DFT results

| formula | symmetry | case | functional | result |
|---|---|---|---|---|
| monoclinic hafnia | No. 14 | pair made of a Si dopant on a Hf site and H at an interstitial site, q = +1, point group C1 | RPBE at r2SCAN's lattice | H–O bond length at the defect 0.993 Å; d(H···O) from the defect H to the closest acceptor it faces 1.703 Å; average Si–O bond length over 3 bonds to the defect Si 1.655 Å |
| monoclinic zirconium dioxide | No. 14 | H at an interstitial site, q = +1, point group C1 | RPBE at r2SCAN's lattice | H–O bond length at the defect 0.983 Å; d(H···O) from the defect H to the closest acceptor it faces 1.964 Å |
| α-Al2O3 | R-3c | Mg on Al's site next to interstitial H, charge 0, C1 symmetry | RPBE at r2SCAN's lattice | H–O bond length at the defect 1.008 Å; d(H···O) from the defect H to the closest acceptor it faces 1.699 Å |
| ordered Hf0.5Zr0.5O2 | No. 7 | pair made of a Ti dopant on a Hf site and H at an interstitial site, orthorhombic (polar), alternately stacked (001) planes of Hf and Zr, defect charge +1, C1 point symmetry | RPBE at r2SCAN's lattice | H–O bond length at the defect 0.977 Å; d(H···O) from the defect H to the closest acceptor it faces 2.082 Å |
| β-gallium(III) oxide | - | pair made of a Li dopant on a Ga site and H at an interstitial site, Cs-symmetric center with net charge -1 at a 4-coordinated gallium position | HSE06 at r2SCAN's lattice | H–O bond length at the defect 0.965 Å; d(H···O) from the defect H to the closest acceptor it faces 2.266 Å; average Li–O bond length over 2 bonds to the defect Li 1.813 Å |
| zinc(II) oxide | - | pair made of an Ag dopant on a Zn site and H at an interstitial site, defect charge 0, Cs point symmetry | PBEsol at r2SCAN's lattice | H–O bond length at the defect 0.999 Å |